Relaxed structures from a DFT study of interstitial H at the 90° Shockley partial in Ge (Fd-3m)

They can include metastable forms and reference structures, such as a clean host or a free molecule. Learned potentials proposed many of the starting structures, and made any amorphous part.

The defect in the dipole's cell (Ge576H, net moment 1 μB), relaxed in r2SCAN:
577
Lattice="19.6666 -19.7399 -0.006 21.9507 19.7399 -0.0039 0 0 16.0607" pbc="T T T"
Ge 17.19 -13.554 0.041
Ge 24.106 -13.561 0.038
Ge 19.502 -12.735 0.033
Ge 26.373 -12.692 0.028
Ge 12.456 -10.279 0.029
Ge 10.131 -6.04 0.047
Ge 32.102 3.499 0.03
Ge 32.086 6.033 0.028
Ge 34.413 6.956 0.04
Ge 27.414 9.457 -0.004
Ge 29.754 10.291 0.027
Ge 15.832 12.708 0.035
Ge 22.711 12.747 0.036
Ge 18.102 13.569 0.04
Ge 25.023 13.568 0.045
Ge 21.94 -16.856 0.094
Ge 17.295 -16.016 0.081
Ge 7.8 -6.945 0.052
Ge 10.12 -3.517 0.069
Ge 33.14 -3.019 0.126
Ge 5.276 -2.869 0.111
Ge 36.935 2.894 0.091
Ge 9.042 3.029 0.115
Ge 4.542 3.727 0.097
Ge 18.005 16.022 0.092
Ge 24.921 16.029 0.089
Ge 20.274 16.868 0.096
Ge 39.633 -0.409 0.177
Ge 2.59 0.423 0.193
Ge 37.279 0.434 0.242
Ge 4.944 -0.408 0.263
Ge 9.489 0.651 0.546
Ge 32.517 -0.745 0.828
Ge 11.864 0.668 1.492
Ge 30.185 -0.694 1.632
Ge 16.446 -0.413 1.766
Ge 23.387 -0.406 1.838
Ge 18.805 0.415 1.831
Ge 25.745 0.422 1.786
Ge 29.774 -10.227 1.94
Ge 32.081 -7.091 1.94
Ge 25.209 -7.007 1.946
Ge 20.662 -6.163 1.945
Ge 27.504 -6.213 1.927
Ge 27.538 -3.784 1.894
Ge 20.771 -3.7 1.904
Ge 13.729 -3.628 1.898
Ge 29.836 -3.087 1.889
Ge 16.131 -2.862 1.893
Ge 23.102 -2.859 1.897
Ge 19.099 2.868 1.891
Ge 26.073 2.871 1.896
Ge 12.309 3.049 1.863
Ge 28.477 3.638 1.901
Ge 21.432 3.71 1.903
Ge 14.622 3.756 1.878
Ge 14.68 6.196 1.921
Ge 21.543 6.172 1.944
Ge 16.979 7.001 1.943
Ge 10.121 7.1 1.939
Ge 12.431 10.235 1.946
Ge 20.663 -13.564 2.047
Ge 15.998 -12.743 2.043
Ge 22.955 -12.737 2.039
Ge 15.972 -10.27 2.007
Ge 22.911 -10.284 1.995
Ge 18.301 -9.453 1.994
Ge 11.289 -9.421 2.038
Ge 25.2 -9.447 1.984
Ge 18.333 -6.988 1.952
Ge 11.304 -6.911 2.042
Ge 34.353 -6.249 2.046
Ge 13.662 -6.113 1.957
Ge 28.546 6.123 1.958
Ge 7.851 6.255 2.048
Ge 30.91 6.911 2.027
Ge 23.874 6.998 1.954
Ge 16.999 9.447 1.984
Ge 30.922 9.425 2.032
Ge 23.907 9.464 1.996
Ge 19.29 10.287 1.995
Ge 26.237 10.281 2.008
Ge 19.252 12.743 2.041
Ge 26.213 12.754 2.047
Ge 21.545 13.572 2.049
Ge 18.483 -16.848 2.098
Ge 20.774 -16.02 2.093
Ge 13.672 -13.581 2.059
Ge 6.587 -6.145 2.064
Ge 34.291 -3.818 2.108
Ge 6.508 -3.67 2.104
Ge 36.515 -2.889 2.101
Ge 8.827 -2.768 2.116
Ge 33.383 2.781 2.095
Ge 5.691 2.895 2.116
Ge 35.703 3.684 2.09
Ge 7.912 3.824 2.11
Ge 21.438 16.029 2.096
Ge 23.73 16.858 2.104
Ge 1.476 -0.418 2.192
Ge 40.746 0.429 2.179
Ge 36.151 -0.439 2.259
Ge 6.053 0.444 2.294
Ge 8.433 -0.325 2.482
Ge 33.788 0.36 2.536
Ge 12.93 -0.311 3.574
Ge 29.196 0.326 3.669
Ge 15.328 0.426 3.748
Ge 19.921 -0.418 3.847
Ge 26.824 -0.421 3.79
Ge 28.624 -7.031 3.937
Ge 30.94 -6.328 3.939
Ge 24.107 -6.153 3.949
Ge 30.935 -3.928 3.91
Ge 17.279 -3.698 3.908
Ge 24.202 -3.694 3.914
Ge 19.639 -2.873 3.908
Ge 26.515 -2.872 3.895
Ge 12.559 -2.76 3.897
Ge 22.272 0.428 3.852
Ge 29.633 2.773 3.907
Ge 15.671 2.872 3.877
Ge 22.563 2.883 3.908
Ge 17.989 3.699 3.902
Ge 24.924 3.708 3.91
Ge 11.26 3.933 3.896
Ge 18.092 6.158 3.945
Ge 11.264 6.334 3.934
Ge 13.578 7.036 3.934
Ge 19.498 -12.738 4.048
Ge 26.373 -12.692 4.044
Ge 12.454 -10.282 4.045
Ge 19.461 -10.276 4.007
Ge 26.337 -10.259 3.996
Ge 14.794 -9.448 4.01
Ge 21.772 -9.45 3.997
Ge 28.627 -9.449 3.951
Ge 14.824 -6.964 3.969
Ge 21.798 -6.99 3.959
Ge 17.177 -6.165 3.955
Ge 25.029 6.174 3.956
Ge 20.402 6.997 3.956
Ge 27.383 6.973 3.97
Ge 13.578 9.454 3.955
Ge 20.434 9.457 3.997
Ge 27.414 9.457 4.011
Ge 15.869 10.265 3.999
Ge 22.745 10.285 4.008
Ge 29.754 10.288 4.039
Ge 21.94 -16.856 4.109
Ge 17.291 -16.02 4.097
Ge 17.186 -13.559 4.057
Ge 24.107 -13.561 4.053
Ge 7.8 -6.947 4.065
Ge 10.131 -6.04 4.061
Ge 10.121 -3.517 4.084
Ge 33.156 -3.016 4.124
Ge 5.277 -2.868 4.125
Ge 36.934 2.878 4.108
Ge 9.043 3.028 4.129
Ge 32.083 3.523 4.068
Ge 4.542 3.727 4.112
Ge 32.074 6.047 4.053
Ge 34.407 6.953 4.058
Ge 15.835 12.698 4.051
Ge 22.711 12.747 4.05
Ge 18.102 13.57 4.054
Ge 25.023 13.568 4.06
Ge 18 16.023 4.106
Ge 24.921 16.029 4.103
Ge 20.271 16.866 4.11
Ge 39.626 -0.412 4.189
Ge 2.589 0.423 4.206
Ge 37.268 0.416 4.244
Ge 4.943 -0.408 4.277
Ge 32.711 -0.639 4.573
Ge 9.492 0.651 4.56
Ge 11.865 0.669 5.506
Ge 30.336 -0.655 5.552
Ge 16.446 -0.413 5.782
Ge 18.805 0.416 5.849
Ge 25.728 0.425 5.815
Ge 27.525 -6.188 5.94
Ge 20.766 -3.701 5.923
Ge 27.579 -3.749 5.905
Ge 13.729 -3.627 5.913
Ge 29.892 -3.04 5.894
Ge 16.131 -2.862 5.909
Ge 23.096 -2.859 5.917
Ge 23.377 -0.406 5.862
Ge 19.098 2.869 5.907
Ge 26.068 2.873 5.915
Ge 12.309 3.049 5.879
Ge 28.471 3.643 5.922
Ge 21.432 3.71 5.919
Ge 14.622 3.756 5.894
Ge 14.68 6.195 5.937
Ge 15.971 -10.271 6.022
Ge 22.917 -10.277 6.01
Ge 29.776 -10.227 5.956
Ge 18.3 -9.454 6.01
Ge 25.207 -9.436 5.999
Ge 32.085 -7.093 5.955
Ge 18.331 -6.989 5.968
Ge 25.225 -6.991 5.96
Ge 20.66 -6.163 5.961
Ge 13.662 -6.113 5.972
Ge 28.542 6.127 5.976
Ge 21.543 6.172 5.959
Ge 30.902 6.923 6.048
Ge 16.98 6.999 5.959
Ge 23.873 6.999 5.969
Ge 10.123 7.099 5.954
Ge 17.001 9.443 6.001
Ge 30.919 9.433 6.05
Ge 23.907 9.464 6.01
Ge 12.432 10.234 5.962
Ge 19.291 10.287 6.01
Ge 26.237 10.281 6.023
Ge 18.485 -16.848 6.111
Ge 20.775 -16.018 6.107
Ge 13.672 -13.585 6.073
Ge 20.666 -13.562 6.062
Ge 15.997 -12.744 6.058
Ge 22.958 -12.732 6.054
Ge 11.288 -9.42 6.053
Ge 11.303 -6.91 6.056
Ge 34.356 -6.246 6.057
Ge 6.588 -6.145 6.077
Ge 34.294 -3.814 6.117
Ge 6.509 -3.67 6.117
Ge 36.518 -2.884 6.117
Ge 8.828 -2.768 6.13
Ge 33.383 2.775 6.111
Ge 5.692 2.895 6.13
Ge 35.702 3.68 6.102
Ge 7.913 3.824 6.125
Ge 7.853 6.255 6.063
Ge 19.252 12.743 6.055
Ge 26.213 12.754 6.061
Ge 21.546 13.572 6.064
Ge 21.439 16.028 6.109
Ge 23.73 16.858 6.118
Ge 1.475 -0.418 6.206
Ge 40.744 0.428 6.189
Ge 36.165 -0.431 6.282
Ge 6.058 0.444 6.306
Ge 8.436 -0.325 6.495
Ge 33.785 0.335 6.491
Ge 12.929 -0.31 7.59
Ge 29.278 0.319 7.633
Ge 26.876 -0.415 7.783
Ge 15.326 0.427 7.764
Ge 30.947 -3.92 7.922
Ge 17.278 -3.697 7.924
Ge 24.215 -3.688 7.924
Ge 19.636 -2.872 7.925
Ge 26.533 -2.861 7.904
Ge 12.559 -2.759 7.912
Ge 19.919 -0.417 7.866
Ge 22.269 0.43 7.874
Ge 29.646 2.772 7.917
Ge 15.671 2.873 7.893
Ge 22.562 2.884 7.925
Ge 17.988 3.7 7.919
Ge 24.922 3.71 7.928
Ge 11.26 3.932 7.912
Ge 11.264 6.333 7.949
Ge 13.579 7.036 7.949
Ge 19.465 -10.273 8.022
Ge 26.34 -10.256 8.01
Ge 14.795 -9.446 8.025
Ge 21.775 -9.446 8.012
Ge 28.63 -9.444 7.965
Ge 14.824 -6.962 7.984
Ge 21.804 -6.986 7.972
Ge 28.629 -7.026 7.951
Ge 30.944 -6.321 7.95
Ge 17.177 -6.163 7.97
Ge 24.114 -6.147 7.963
Ge 18.092 6.159 7.963
Ge 25.027 6.176 7.973
Ge 20.403 6.996 7.972
Ge 27.381 6.976 7.987
Ge 13.58 9.455 7.971
Ge 20.434 9.457 8.013
Ge 27.413 9.46 8.027
Ge 15.87 10.266 8.013
Ge 22.746 10.284 8.023
Ge 21.945 -16.855 8.121
Ge 17.295 -16.017 8.11
Ge 17.19 -13.556 8.07
Ge 24.109 -13.558 8.067
Ge 19.501 -12.735 8.063
Ge 26.375 -12.689 8.059
Ge 12.456 -10.278 8.059
Ge 7.798 -6.94 8.08
Ge 10.131 -6.038 8.076
Ge 10.12 -3.516 8.099
Ge 33.168 -3.014 8.136
Ge 5.279 -2.87 8.139
Ge 36.939 2.881 8.12
Ge 9.042 3.028 8.145
Ge 32.088 3.532 8.077
Ge 4.546 3.729 8.126
Ge 32.077 6.055 8.065
Ge 34.41 6.958 8.07
Ge 29.751 10.297 8.054
Ge 15.837 12.699 8.062
Ge 22.712 12.745 8.065
Ge 18.104 13.57 8.068
Ge 25.024 13.567 8.075
Ge 18.005 16.023 8.119
Ge 24.923 16.027 8.117
Ge 20.276 16.866 8.124
Ge 39.638 -0.411 8.205
Ge 2.601 0.425 8.213
Ge 4.951 -0.409 8.287
Ge 37.283 0.421 8.263
Ge 32.721 -0.633 8.559
Ge 9.489 0.65 8.576
Ge 11.863 0.668 9.522
Ge 30.357 -0.649 9.567
Ge 16.444 -0.412 9.798
Ge 25.765 0.423 9.818
Ge 20.773 -3.698 9.935
Ge 27.588 -3.742 9.918
Ge 13.728 -3.626 9.928
Ge 29.902 -3.033 9.906
Ge 16.13 -2.861 9.924
Ge 23.106 -2.856 9.928
Ge 23.401 -0.404 9.869
Ge 18.802 0.417 9.865
Ge 19.098 2.869 9.923
Ge 26.075 2.873 9.927
Ge 12.309 3.049 9.895
Ge 28.478 3.64 9.933
Ge 21.431 3.711 9.936
Ge 14.621 3.757 9.91
Ge 15.974 -10.267 10.036
Ge 22.92 -10.274 10.024
Ge 29.777 -10.224 9.97
Ge 18.303 -9.451 10.024
Ge 25.211 -9.432 10.013
Ge 32.086 -7.087 9.969
Ge 18.335 -6.986 9.983
Ge 25.229 -6.987 9.975
Ge 20.664 -6.16 9.975
Ge 27.529 -6.182 9.954
Ge 13.662 -6.111 9.987
Ge 28.545 6.126 9.989
Ge 14.68 6.196 9.953
Ge 21.542 6.173 9.976
Ge 16.979 7.003 9.976
Ge 23.873 6.999 9.986
Ge 10.123 7.101 9.969
Ge 16.998 9.45 10.019
Ge 23.907 9.464 10.027
Ge 12.433 10.238 9.976
Ge 19.291 10.286 10.025
Ge 26.237 10.281 10.04
Ge 18.494 -16.843 10.122
Ge 20.782 -16.014 10.12
Ge 13.676 -13.577 10.086
Ge 20.67 -13.558 10.075
Ge 16.002 -12.739 10.072
Ge 22.962 -12.729 10.068
Ge 11.289 -9.416 10.067
Ge 11.304 -6.907 10.071
Ge 34.359 -6.245 10.069
Ge 6.587 -6.144 10.095
Ge 34.305 -3.815 10.123
Ge 6.508 -3.669 10.135
Ge 36.526 -2.882 10.131
Ge 8.827 -2.767 10.147
Ge 33.388 2.792 10.117
Ge 5.691 2.896 10.146
Ge 35.709 3.689 10.112
Ge 7.912 3.825 10.141
Ge 7.852 6.256 10.078
Ge 30.901 6.936 10.055
Ge 30.918 9.442 10.061
Ge 19.253 12.741 10.069
Ge 26.213 12.754 10.078
Ge 21.547 13.57 10.078
Ge 21.443 16.026 10.122
Ge 23.734 16.857 10.132
Ge 1.496 -0.417 10.212
Ge 40.778 0.436 10.189
Ge 36.178 -0.427 10.296
Ge 6.053 0.444 10.323
Ge 8.432 -0.325 10.513
Ge 33.798 0.353 10.472
Ge 12.928 -0.31 11.606
Ge 29.296 0.315 11.661
Ge 26.889 -0.415 11.803
Ge 15.325 0.427 11.78
Ge 30.952 -3.916 11.936
Ge 17.281 -3.696 11.937
Ge 24.219 -3.686 11.938
Ge 19.64 -2.871 11.937
Ge 26.538 -2.86 11.917
Ge 12.558 -2.76 11.928
Ge 19.926 -0.417 11.876
Ge 22.279 0.428 11.881
Ge 29.65 2.774 11.932
Ge 15.67 2.873 11.909
Ge 22.566 2.883 11.938
Ge 17.988 3.7 11.934
Ge 24.926 3.707 11.942
Ge 11.26 3.933 11.927
Ge 19.468 -10.269 12.036
Ge 26.341 -10.255 12.025
Ge 14.798 -9.442 12.039
Ge 21.778 -9.443 12.026
Ge 28.63 -9.442 11.98
Ge 14.826 -6.959 11.998
Ge 21.806 -6.983 11.987
Ge 28.63 -7.023 11.965
Ge 30.945 -6.318 11.965
Ge 17.179 -6.161 11.984
Ge 24.116 -6.145 11.977
Ge 18.091 6.159 11.977
Ge 25.03 6.173 11.988
Ge 11.264 6.335 11.964
Ge 13.578 7.039 11.965
Ge 20.402 6.997 11.988
Ge 27.384 6.971 12.003
Ge 13.579 9.459 11.986
Ge 20.434 9.458 12.029
Ge 27.414 9.457 12.043
Ge 15.867 10.277 12.033
Ge 22.745 10.285 12.04
Ge 21.941 -16.855 12.139
Ge 17.307 -16.009 12.121
Ge 24.108 -13.558 12.083
Ge 17.197 -13.549 12.083
Ge 19.507 -12.73 12.077
Ge 26.375 -12.689 12.074
Ge 12.458 -10.272 12.073
Ge 7.799 -6.944 12.098
Ge 10.131 -6.039 12.092
Ge 10.119 -3.517 12.115
Ge 33.176 -3.013 12.138
Ge 36.953 2.894 12.127
Ge 32.083 3.566 12.066
Ge 4.543 3.729 12.143
Ge 32.077 6.077 12.071
Ge 34.415 6.966 12.083
Ge 29.753 10.292 12.073
Ge 15.831 12.715 12.086
Ge 22.711 12.747 12.081
Ge 18.105 13.567 12.083
Ge 25.023 13.568 12.091
Ge 18.011 16.017 12.128
Ge 24.921 16.029 12.134
Ge 20.282 16.865 12.137
Ge 5.277 -2.868 12.156
Ge 39.681 -0.41 12.197
Ge 2.591 0.424 12.237
Ge 37.35 0.439 12.237
Ge 9.042 3.029 12.16
Ge 4.944 -0.408 12.308
Ge 32.706 -0.638 12.501
Ge 9.488 0.651 12.592
Ge 11.863 0.669 13.538
Ge 30.372 -0.644 13.611
Ge 16.446 -0.413 13.811
Ge 25.759 0.419 13.83
Ge 20.773 -3.698 13.949
Ge 27.588 -3.742 13.933
Ge 13.729 -3.627 13.943
Ge 29.902 -3.03 13.921
Ge 16.131 -2.862 13.939
Ge 23.104 -2.857 13.94
Ge 23.398 -0.405 13.884
Ge 18.806 0.416 13.877
Ge 19.099 2.868 13.937
Ge 26.076 2.869 13.943
Ge 12.309 3.05 13.91
Ge 21.432 3.71 13.949
Ge 14.621 3.757 13.924
Ge 22.919 -10.275 14.039
Ge 29.777 -10.223 13.985
Ge 18.308 -9.445 14.039
Ge 25.209 -9.433 14.028
Ge 32.083 -7.08 13.987
Ge 18.337 -6.982 13.997
Ge 25.227 -6.988 13.99
Ge 20.665 -6.159 13.989
Ge 27.528 -6.183 13.969
Ge 13.663 -6.112 14.002
Ge 28.481 3.633 13.95
Ge 28.547 6.12 14.006
Ge 14.679 6.196 13.967
Ge 21.543 6.172 13.99
Ge 16.979 7.002 13.99
Ge 23.874 6.998 14
Ge 10.123 7.103 13.984
Ge 16.999 9.448 14.032
Ge 23.908 9.464 14.042
Ge 12.434 10.243 13.992
Ge 19.291 10.287 14.042
Ge 18.486 -16.845 14.141
Ge 20.776 -16.017 14.138
Ge 13.692 -13.551 14.101
Ge 20.667 -13.56 14.092
Ge 16.015 -12.726 14.086
Ge 22.959 -12.731 14.084
Ge 15.98 -10.257 14.051
Ge 11.29 -9.42 14.084
Ge 11.304 -6.91 14.087
Ge 34.35 -6.219 14.097
Ge 6.587 -6.145 14.111
Ge 36.535 -2.893 14.14
Ge 33.421 2.859 14.074
Ge 35.74 3.724 14.121
Ge 7.853 6.257 14.093
Ge 30.907 6.921 14.079
Ge 30.921 9.432 14.081
Ge 26.237 10.281 14.054
Ge 19.252 12.743 14.086
Ge 26.213 12.754 14.093
Ge 21.546 13.572 14.096
Ge 21.44 16.029 14.141
Ge 23.731 16.858 14.15
Ge 34.29 -3.776 14.153
Ge 6.508 -3.67 14.15
Ge 8.826 -2.767 14.162
Ge 1.478 -0.417 14.239
Ge 40.75 0.431 14.222
Ge 34.012 0.457 14.173
Ge 5.691 2.896 14.161
Ge 7.913 3.825 14.156
Ge 36.294 -0.435 14.262
Ge 6.053 0.444 14.34
Ge 8.432 -0.325 14.528
H 32.918 0.163 15.54
Ge 12.929 -0.31 15.62
Ge 29.267 0.309 15.681
Ge 26.867 -0.422 15.82
Ge 15.327 0.426 15.794
Ge 26.528 -2.87 15.933
Ge 12.559 -2.76 15.942
Ge 19.924 -0.418 15.891
Ge 22.275 0.428 15.895
Ge 15.671 2.873 15.923
Ge 17.989 3.699 15.948
Ge 11.26 3.933 15.942
Ge 26.336 -10.26 16.041
Ge 21.774 -9.447 16.042
Ge 28.626 -9.449 15.995
Ge 14.825 -6.962 16.014
Ge 21.802 -6.987 16.002
Ge 28.62 -7.032 15.982
Ge 30.933 -6.326 15.985
Ge 17.178 -6.163 16
Ge 24.111 -6.15 15.992
Ge 30.924 -3.926 15.96
Ge 17.28 -3.697 15.953
Ge 24.21 -3.691 15.952
Ge 19.64 -2.873 15.953
Ge 29.649 2.761 15.951
Ge 22.565 2.883 15.953
Ge 24.926 3.707 15.955
Ge 18.092 6.159 15.991
Ge 25.03 6.174 16.002
Ge 11.263 6.335 15.979
Ge 13.578 7.038 15.979
Ge 20.403 6.997 16.002
Ge 27.384 6.972 16.016
Ge 13.578 9.457 16
Ge 20.434 9.457 16.044
Ge 15.867 10.272 16.043
Ge 19.464 -10.273 16.052
Ge 14.796 -9.446 16.055
Ge 22.745 10.285 16.054
